DFT-r2SCAN run on Sc3PdGa5 in P31m, no. 157 finished: lattice parameter a = 6.622 Å, c-axis length = 4.113 Å
DFT-r2SCAN run on Ta2O5 in Cmmm, Sn substituting for Ta, 12.5% Sn finished: lattice parameter a = 3.853 Å, lattice parameter b = 13.09 Å, c-axis length = 3.868 Å, average of the 6 shortest interatomic distances from the doping site = 2.048 Å, ΔV_atom/V_atom = 1.087 %
DFT-r2SCAN run on Na2BiSbO4 in C2, no. 5, N_O (3-fold site), 1 out of 16 finished: lattice parameter a = 7.482 Å, lattice parameter b = 7.371 Å, c-axis length = 5.740 Å, average of the 3 shortest interatomic distances from the doping site = 2.240 Å, ΔV_atom/V_atom = 0.176 %
r2SCAN+D3(BJ) run on HfSnSe2Te2 in P-3m1, no. 164, Bi_Hf, 1 out of 4 finished: lattice parameter a = 3.938 Å, c-axis length = 12.97 Å, average of the 6 shortest interatomic distances from the doping site = 3.031 Å, ΔV_atom/V_atom = 2.273 %
r2SCAN+rVV10 run on 1T-tantalum(IV) sulfide in P-3m1, no. 164, Cr_Ta, 11.1% Cr-doped finished: lattice parameter a = 3.374 Å, c-axis length = 5.934 Å, average of the 6 shortest interatomic distances from the doping site = 2.408 Å, ΔV_atom/V_atom = 0.208 %
DFT-r2SCAN run on ScHf2NbCo8 in R3m, Ir substituting for Co (site 2 of 4), 1 in 24 finished: lattice parameter a = 4.786 Å, c-axis length = 23.64 Å, average of the 6 shortest interatomic distances from the doping site = 2.487 Å, ΔV_atom/V_atom = 1.183 %
DFT-r2SCAN run on Cu3Ga3SiSe8 in P-4, Ag substituting for Cu (site 2 of 2), 1 in 6 finished: lattice parameter a = 5.660 Å, c-axis length = 10.70 Å, average of the 4 shortest interatomic distances from the doping site = 2.590 Å, ΔV_atom/V_atom = 1.911 %
DFT-r2SCAN run on InSn in P-6m2, Pb substituting for In, 1 in 18 (remark: doubtful: the k-mesh, or the interpolation on it, may be too coarse) finished: lattice parameter a = 3.275 Å, c-axis length = 5.787 Å